Calculated properties

hexagonal Laves phase LuRe₂, geometry optimized at the r²SCAN level by HSE06 + Boltzmann transport with a constant mean free path (remark: the same calculation in r2SCAN missed its lab check; the mean Hall coefficient's sign depends on the scattering that is assumed) -> ordinary Hall coefficient for B ∥ a and ω_cτ ≪ 1 at 295 K (R_H < 0 for electrons) -1.68 ×10⁻¹⁰ m³/C, R_H (ordinary, B → 0, B ∥ c, T = 295 K, negative if electron-like) 1.79 ×10⁻¹⁰ m³/C, directionally averaged low-field Hall coefficient R_0 at T = 295 K -0.521 ×10⁻¹⁰ m³/C
wz-Al₀.₇₅Sc₀.₂₅N containing substitutional C and O at anion-site fractions of 2.08% and 2.08%, respectively, σ = 0, monodomain, single SQS configuration, Al₃₆Sc₁₂CN₄₆O by r2SCAN+rVV10 -> clamped-ion e33 -0.48 C m⁻², internal-strain term of e33 2.87 C m⁻², clamped-ion C33 383 GPa